DFT results

VNi2Te6 (C2/m) by vdW-DF2 (remark: doubtful: it includes the strain energy of another functional's geometry) => formation energy from the elements -0.02 eV per atom
AuSbTe (C2/m) by r2SCAN => DOS near EF (about ±0.2 eV) 0.244 states/eV per atom
ScZr4In (Cmmm) by PBEsol => lowest zone-centre optic mode frequency (negative when imaginary) 99.03 cm-1
Pb2ZnTcO6 (I4/m) by WC (remark: doubtful: a missing or small moment may come from starting with too little spin, or none) => DOS near EF (about ±0.2 eV) 0.441 states/eV per atom
Ta4VW5 (P4/mmm) by r2SCAN => ρ_calc 17.23 g/cm3, mean nearest-neighbour distance 2.758 Å, cell parameter a 3.199 Å, lattice parameter c 15.96 Å, average V-site bond length (8 nearest neighbors) 2.706 Å
TiNi5Cu2 (I4/mmm), +1.6% biaxial strain in the (001) plane, other dimensions held by r2SCAN => strain energy Es 7.160 meV/atom, average in-plane stress (tensile positive) 6.222 GPa
CaMnCl4 (P2/m) by r2SCAN+rVV10 => cell parameter a 5.793 Å, length of lattice vector b 3.852 Å, lattice parameter c 6.699 Å, ρ_calc 2.631 g/cm3, mean nearest-neighbour distance 2.578 Å, lattice angle β of the conventional cell 90.39 °
BaY2Se3 (P-3m1), P-3m1 site ordering by PBEsol => formation energy from the elements -1.90 eV per atom